crystal	symmetry	method	electronic contribution to the dielectric constant
LiMoS2	P-1	r2SCAN	11.68